First-principles data

formula & space group & system & theory & Co magnetic moment at the saddle point [μ_B] \\
\hline
ScAl & Pm-3m & Co migration by the vacancy mechanism, on Sc's site, paired with a vacancy of Sc & optB86b-vdW on r2SCAN geometries & 0.45 \\